Simulation summary

Compound	Space group	Case	Method	Remark	Result
MgTaPt2	-	(110)-oriented film, ~12 Å thick, outermost Mg replaced by In	HISS	-	work function φ 4.8 eV
tetragonal Ti2Ge	P4/nmm	H_i⁰ center, periodic cell with 24 atoms	DFT-LDA	-	mean density of states in a window of roughly ±0.4 eV centred on E_F 0.858 states/eV per atom
ZrAuZn2	Cmcm	-	HSE06 hybrid DFT	-	calculated electronic band gap 0.0 eV
CaNbSi2O7	C2	-	HSE06 hybrid DFT	-	mean density of states in a window of roughly ±0.4 eV centred on E_F 0.241 states/eV per atom
trigonal Mg6RhAg2	P-3m1	Ag_Mg⁰ center (next to 4 Ag, 7 Mg and 3 Rh), periodic cell with 36 atoms	PBEsol+DMFT	-	long-time d-shell moment in the paramagnet (maximum over sites) 0.041 μB; instantaneous d-shell moment (maximum over sites) 0.910 μB
tetragonal Sr2Cu3Ga4Ge	P-4m2	Si_Ga center (site 1 of 3), doped with 12.5% silicon	HISS	-	mean density of states in a window of roughly ±0.4 eV centred on E_F 0.307 states/eV per atom
orthorhombic YNbN2 (010) surface	Pnma	6.5-Å-thick slab	vdW-DF3-opt1	-	work function φ 3.5 eV
W2SeTe3	Pmc21	sheet, 3 layers	HSE12s	-	calculated electronic band gap 0.9 eV
vacancy-ordered double perovskite Rb2ZrCl6	Fm-3m	(111) surface, 11.7 Å film	HSE06 hybrid DFT	-	calculated min. direct gap 5.094 eV
TiNbSi4	C2/m	(100) surface, 20.4 Å film	HSE06 hybrid DFT	doubtful: it includes the strain energy of another functional's geometry	surface energy γ 1.7 J/m2
tetragonal La2PtAu3Al4	P-4m2	Vac_La⁰ center, 30-atom supercell, referenced to the pure elements	r2SCAN+SOC	doubtful: it includes the strain energy of another functional's geometry	defect formation energy 4.3 eV
monoclinic In4Ga4P7As	Cm	Mg_In center (site 3 of 4), doped with 12.5% magnesium	r2SCAN meta-GGA	-	calculated largest gap near E_F 1.036 eV; calculated energy of the lowest unoccupied state relative to the highest occupied state 0.000 eV
Y2AgSn	P4/mmm	Au substituting for Ag, 1 in 8	AM05	-	mean density of states in a window of roughly ±0.4 eV centred on E_F 0.808 states/eV per atom
monoclinic ordered Mg0.5Zn0.5Se	Cm	Vac_Mg⁰ center (site 2 of 4), 32-atom supercell, referenced to the pure elements	optB86b-vdW	doubtful: it includes the strain energy of another functional's geometry	defect formation energy 4.9 eV
H2PbAlO2F3	P-1	-	HSE06 hybrid DFT	-	calculated electronic band gap 5.9 eV
CoPt2	Cmcm	(001) surface, 5.7 Å film	DFT-LDA	-	magnetic moment per atom 0.8 μB per atom